Calculated properties

wurtzite GaN with In on 25% of the cation sites, stress-free, one quasi-random Ga36In12N48 cell, single domain by DFT (PBEsol) (remark: the same calculation in r2SCAN+rVV10 missed its lab check) => piezo coefficient d33 3.9 pm/V, piezo coefficient d31 -2.0 pm/V, piezo coefficient d15 -4.3 pm/V, substrate-clamped piezoelectric response d33,f along c 2.72 pm/V
carbon (space group Fd-3m, No. 227), Hf_C defect by r²SCAN with HSE06 band edges (remark: spin-orbit coupling matters here, and is left out; less sure for a partly filled d or f shell; the host's gap may be too narrow) => trap level E_t − E_v (+/0) 0.72 eV, trap depth E_c − E_t (+/0) 4.57 eV
isolated system of one neutral tellurium atom and one neutral osmium atom, zero of energy at infinitely separated atoms, lowest electronic state obtained by scalar-relativistic MP2 (remark: not checked against measurements) => interatomic potential at 1 Å 311.2 eV, interatomic potential at 1.1 Å 199.6 eV
Si-O acid hydrolysis in Si(OH)3-OPO(OH)2 (cluster model of PSG, etchant: H3O⁺, solvent: water), explicit solvation by 3 further H2O, 1 mol dm⁻³ etchant, by an associative mechanism by ωB97M-V/SMD//B3LYP-D4 (remark: this method missed its lab check; the change with temperature is unreliable; probably too high, as the hydronium must stay beside the bond) => maximum Gibbs energy rise from the reactants or any minimum to a later transition state at 80 °C 72.2 kJ mol⁻¹, lg(k/s⁻¹) per bond from Eyring theory at 80 °C and c(etchant) = 1 mol/L 2.2, maximum Gibbs energy rise from the reactants or any minimum to a later transition state at 160 °C 91.1 kJ mol⁻¹, lg(k/s⁻¹) per bond from Eyring theory at 160 °C and c(etchant) = 1 mol/L 2.0
gaseous GeCl2(NCMe)⁻, doublet, in loosely held pieces, anion of: (acetonitrile)dichlorogermanium by ωB97X-D3(BJ) => zero-point energy 1.307 eV
gas-phase EI fragmentation GeFCl3 + e⁻ → [GeFCl2]⁺ + Cl + 2e⁻ by PBE0-D3(BJ)//ωB97X-D3(BJ) (remark: not checked against measurements) => thermochemical onset at 0 K 12.72 eV
bare Ru(0001), (ethylcyclopentadienyl)(pyrrolyl)ruthenium adsorbed on a full inhibitor layer of acetic acid (bound by AcOH → C2H3O2* + ½ H2; 7.6 per nm²), 1.57 nm² cell, gas at 10 Pa by transition-state theory on optB88-vdW//r²SCAN+rVV10 (remark: not checked against measurements; with estimated vibrations) => log10 θ_eq of the intact molecule at 250 °C, neglecting reactions -8.2
6-atom Ir cluster on the Pt(111) surface, unreacted adsorbed state by RPBE (remark: the same calculation in r2SCAN+rVV10 missed its lab check; the program warned about an electronic state) => energy of the heaped or upright form less the flat-lying form 0.61 eV
aluminium arsenide, B_i defect, in the lowest-energy configuration along its migration path by DFT (r2SCAN) (remark: a rival form or path lies close; not checked against measurements) => lowest diagonal component of the elastic dipole tensor in its principal axes, for charge state +1 and a Fermi level at the valence band edge (positive if it swells the crystal) 6.3 eV, elastic dipole tensor, middle principal component, q = +1, E_F at VBM, positive if the defect expands the lattice 6.3 eV, highest principal component of the elastic dipole tensor, P_max (charge state +1, Fermi level at the valence band maximum, positive for expansion of the host) 15.0 eV
aqueous cleavage of the Sn-O bond of Sn(OH)3-OIn(OH)2(H2O) (a cluster model of an oxide of In, Ga, Zn or Sn, such as IGZO or ITO) by HF, explicit solvation by 3 further H2O, 1 mol dm⁻³ etchant, mechanism in which the metal first coordinates the new ligand by LC-ωPBE-D3(BJ)/SMD//B3LYP-D4 (remark: this method missed its lab check; the metal has fewer neighbors than in many solids, so may react far more easily than its film; the metal may hold too few waters; ωB97M-V's barriers on metals are below measured ones; forms with a further bridge, which can be much lower, were left out) => maximum Gibbs energy rise from the reactants or any minimum to a later transition state at 25 °C 53.1 kJ mol⁻¹, lg(k/s⁻¹) per bond from Eyring theory at 25 °C and c(etchant) = 1 mol/L 3.5
initially bare amorphous Al2O3, after adsorbing 5.4 HF per nm², removal of one surface atom as AlF3(g), 1.11 nm² cell by RPBE//r²SCAN+rVV10 (remark: not checked against measurements; a rebuilt layer, which a real surface needn't reach; an upper bound; one patch of a glass that a learned potential made; the slab may be too thin) => ΔE_removal at the most favorable site found, with any ligands drawn from the surface 3.37 eV
CsCl-type IrAl(110)/7.9 F atoms per nm²/CsCl-type IrAl(110) junction, written bottom/top, parallel close-packed rows by r²SCAN + Landauer transport (remark: this method missed its lab check on sharp joins of pure metals; an idealized interface; a lower structure may exist) => specific resistance (resistance × area) 11.6 fΩ m², mean probability of electron backscattering at the interface 78.1 %, ballistic Landauer conductance per unit area 0.06742 ×10¹⁵ S/m²
[Ca(HPO4)(H2O)7]⁰(aq), dodecahedral, singlet, ligand bound by 1 phosphoryl O, protonated at phosphoryl O; ligand, in any protonation state: phosphate by ωB97M-V/SMD//B3LYP-D4 with no outer waters => q_IAO(Ca) 1.75 e, total IAO charge on coordinated HPO4 -1.67 e, mean net charge per inner-sphere water molecule in the intrinsic atomic orbital basis -0.01 e, max q_IAO(H) 0.425 e
P21/c ZrO2 with 3.12% of the cations replaced by Gd and 3.12% by Nb, no applied stress, one SQS realization with cell contents Zr30GdNbO64 by HSE06 on r²SCAN+rVV10 geometries (remark: not checked against measurements; 4f levels left out) => highest occupied level relative to that of the polar Pca2_1 phase, aligned at the anions -0.02 eV, lowest unoccupied level relative to that of the polar Pca21 phase, aligned at the anions -0.08 eV
gaseous BCl2(hfac), hfac: hexafluoroacetylacetonato by PBE0-D3(BJ) => shortest center-to-ligand B-Cl distance 1.794 Å, largest B-Cl separation between central B and a ligand Cl 1.810 Å, coordination bond length B-O, central atom to ligand 1.516 Å, IAO charge on the central B 0.35 e, QTAIM charge on the central B 2.21 e
gas-phase dissociative electron attachment e⁻ + Al(allyl)3 → Al(allyl)2 + allyl⁻ by r²SCAN-D4//ωB97X-D3(BJ) (remark: not checked against measurements) => thermochemical onset at 0 K 1.98 eV